Simulation summary

When LiCa3Al8 (P-4m2) is calculated with r²SCAN, the red-green coordinate a* minus yellow-blue coordinate b* is 9. We ran GGA-PBEsol on Ca2Al3Si (R-3m) (wavelength: 633, thickness: 10) and found that its red-green coordinate a* minus yellow-blue coordinate b* is -3. We ran r²SCAN on SrMo2O6 (Fm-3m) and found that its red-green coordinate a* minus yellow-blue coordinate b* is -7.